Calculated properties

[DFT-PBEsol] B2 ruthenium monosilicide: electronic DOS in a window of about ±0.4 eV centered on the Fermi energy = 0.150 states/eV per atom, Voigt–Reuss–Hill shear modulus = 119.6 GPa, isotropic Young's modulus in the Voigt–Reuss–Hill (VRH) scheme = 313.8 GPa, elastic modulus C11 = 543.4 GPa, elastic modulus C12 = 144.5 GPa, elastic modulus C44 = 83.85 GPa